First-principles data

hexagonal Cu1 S7 Si1 Sm3 (space group P63) was studied in the Bethe-Salpeter equation for an X-ray absorption spectrum (on r2SCAN's bands) (remark: at one of S's 3 sites), where its BSE-calculated cross-section σ at the first peak of the sulfur K-edge NEXAFS spectrum equals 0.23 Mb. monoclinic I1 Pr3 S8 Si2 (space group C2/c) was studied in the Bethe-Salpeter equation for an X-ray absorption spectrum (on r2SCAN's bands) (remark: at one of S's 4 sites), where its BSE-calculated cross-section σ at the first peak of the sulfur K-edge NEXAFS spectrum equals 0.28 Mb. monoclinic Ag2 S1 Sn1 Te3 Zn1 (space group Cm) was studied in the Bethe-Salpeter equation for an X-ray absorption spectrum (on r2SCAN's bands), where its BSE-calculated cross-section σ at the first peak of the sulfur K-edge NEXAFS spectrum equals 0.12 Mb. monoclinic S4 Sn3 Sr1 (space group Pm) was studied in the Bethe-Salpeter equation for an X-ray absorption spectrum (on r2SCAN's bands) (remark: at one of S's 4 sites), where its BSE-calculated cross-section σ at the first peak of the sulfur K-edge NEXAFS spectrum equals 0.33 Mb. monoclinic Bi4 S7 Sr1 (space group Cm) (element: S, site: S2) was studied in the Bethe-Salpeter equation for an X-ray absorption spectrum (on r2SCAN's bands) (remark: at one of S's 7 sites), where its BSE-calculated cross-section σ at the first peak of the sulfur K-edge NEXAFS spectrum equals 0.36 Mb. Within the Bethe-Salpeter equation for an X-ray absorption spectrum (on r2SCAN's bands), ZnGaPS (space group R3m) (remark: at one of S's 2 sites) is found to have a BSE-calculated cross-section σ at the first peak of the sulfur K-edge NEXAFS spectrum of 0.29 Mb.